According to MACE-MPA-0 (machine-learned potential), Nb7Sn in I4/mmm (remark: without LO-TO splitting) has a top optical phonon of 201 cm⁻¹. According to PBE0, InAl3As3P in Amm2 (shear strain of +4.5% between the [100] and [001] directions) has a calculated band gap of 2.39 eV.